First-principles data

With RPBE, we obtain for H-doped Σ5 (310)[001] symmetric tilt grain boundary in fcc Rh (1.09 solute atoms per nm²) (remark: the same calculation in r2SCAN missed its lab check) a segregation energy from its most stable site in bulk Rh (negative if bound) (most stable site) of -0.30 eV.